We ran PBEsol on B₂Fe₅Ga (I4/mcm) and found that its mean atomic volume is 9.9 Å³/atom.

We ran r²SCAN+rVV10 on Br₄Cl₂Ge₃ (P3̄m1) and found that its formation energy from the elements is -0.79 eV per atom.

We ran LDA on ClNaO₄ (P4₂/nmc) (remark: doubtful: it includes the strain energy of another functional's geometry) and found that its formation energy from the elements is -0.82 eV per atom. Experiment gives ClNaO4 (Cmcm) a formation enthalpy of -383.3 kJ/mol (298 K).

We ran r2SCAN on CoIrNb₂Si₂ (P4̄m2) and found that its hole eff. mass (directional harmonic avg.) is 0.453 mₑ.

When TiNi2Pt (P4/mmm) is calculated with RPA@r²SCAN, the formation energy from the elements is -0.66 eV per atom.

We ran LAK on BaNiO₈S₂ (R3̄) (same cell size and shape as BaNiSe₂O₈) and found that its calculated band gap is 3.54 eV.

When C₂V₂W (Cmc2₁) is calculated with MS-B86bl, the DOS within ~0.2 eV of E_F is 0.530 states/eV per atom.

When PdPt6 (R-3m) is calculated with PBEsol, the DOS within ~0.2 eV of E_F is 0.942 states/eV per atom.

We ran HSE06 on GaBNP (C2/m) and found that its m_e* is 0.43 mₑ.

We ran MACE-MPA-0 (machine-learned potential) on Mo₃Nb₂ (R3̄m) and found that its elastic constant C44 is 129.2 GPa, its Hill-averaged Poisson ratio is 0.351, its polycrystalline longitudinal elastic wave velocity v_l is 6.427 km/s, its polycrystalline transverse sound velocity is 3.080 km/s and its elastic-constant Debye temperature T_D is 404.2 K. As measured, Nb0.4Mo0.6 (alloy, bcc, Im-3m) has a Debye temperature of 429 K (calorimetric).

We ran HSE06 on ilmenite CdSnO3 (R-3) (+2.4% uniaxial strain along [1-100]) (remark: doubtful) and found that its hole eff. mass (directional harmonic avg.) is 2.413 mₑ.

We ran PBEsol+DMFT on In₂Ni₅Pb (I4/mmm) and found that its highest long-lived on-site d-electron moment in the paramagnetic (PM) phase is 0.331 μB, its largest instantaneous d-shell moment m_inst is 1.031 μB and its quasiparticle mass renormalisation is 1.616.

We ran N12 on CuIn₅Ni₂ (Imm2) (P = 8 GPa) and found that its calculated band gap is 0.00 eV.

When Ni₂PdPtSi₄ (P1) (ordering with P1 symmetry, 33% of pairs unlike) is calculated with r2SCAN, the ρ_calc is 8.198 g cm⁻³, the mean NN distance is 2.326 Å, the a-axis lattice constant is 6.347 Å, the b lattice parameter is 6.799 Å and the cell length c is 8.663 Å.

We ran r2SCAN on Nb₁₁W (Cmmm) and found that its mean atomic volume is 17.8 Å³/atom.

We ran PBEsol on AgLi₂S₂Se₂Ta (Fmm2) and found that its formation energy from the elements is -0.82 eV per atom.

We ran vdW-DF on AlCa₆O₂Sn (Fm3̄m) and found that its DOS within ~0.2 eV of E_F is 0.611 states/eV per atom.

We ran LDA on Ga₃SbSe₂Te₄ (Pm) (remark: doubtful) and found that its extinction coefficient at 589 nm is 1.910.

We ran PBEsol on Cu2SnZnO4 (P2/m) (at 16 GPa) and found that its median optical excitation energy is 5.030 eV.

We ran r2SCAN on CdPb₄Se₂Te₃ (C2/m) (P = 1.5 GPa) and found that its mean atomic volume is 30.4 Å³/atom.

When Bi₂C₄Na₆O₁₆S (Fd3̄) is calculated with rev-vdW-DF2 (remark: doubtful: it includes the strain energy of another functional's geometry), the formation energy from the elements is -1.64 eV per atom.

We ran rev-vdW-DF2 on Mo₂Se₈TaV (P3m1) (uniaxial strain ∥ [112̄0]: -0.75%) and found that its DOS within ~0.4 eV of E_F is 0.330 states/eV per atom, its spin polarization around the Fermi energy is -8.88 %, its maximum spin magnetic moment on a single atom is 0.852 μB, its E_strained − E_unstrained is 0.568 meV/atom and its applied uniaxial stress (σ > 0 for tension) is -1.120 GPa.

We ran HSE06+D3 on B₂O₉S₂ (C2) (+1.5% biaxial strain parallel to (001)) and found that its longest O–X distance (X = first-shell neighbor) is 1.515 Å and its ε_⊥ (normal to the (001) plane) is -1.006 %.

We ran LAK on Al₂AsGa₂N₃ (P3m1) (uniaxial strain ∥ [0001]: -3.6%) and found that its DOS within ~0.2 eV of E_F is 0.054 states/eV per atom.

When Br₆TiY (Fm3̄m) is calculated with r2SCAN, the formation energy from the elements is -1.75 eV per atom.

We ran MACE-MPA-0 (machine-learned potential) on HfTiFe3Sb2 (P1) and found that its energy per atom referenced to the R3m atomic arrangement is 33.79 meV/atom.

When Pt5Ni4Co (P4/mmm) is calculated with r2SCAN, the calculated band gap is 0.00 eV.

When potassium magnesium phosphate (P2₁/c) is calculated with PBEsol (remark: without LO-TO splitting), the maximum zone-center phonon frequency (no LO-TO splitting) is 1123 cm^-1.

We ran SOGGA11 on BiPSr₂Zn (Cmc2₁) and found that its mean atomic volume is 31.1 Å³/atom.

When AgErS₂ (I4₁md) is calculated with PET-OMat-S (machine-learned potential), the formation energy from the elements is -1.32 eV per atom.

When GaHfPdRu (F4̄3m) is calculated with HSE06 (remark: without LO-TO splitting), the maximum zone-center phonon frequency (no LO-TO splitting) is 168 cm^-1.

We ran r2SCAN on Cu₄Ni₃Rh (I4/mmm) (remark: doubtful) and found that its bulk modulus is 193 GPa.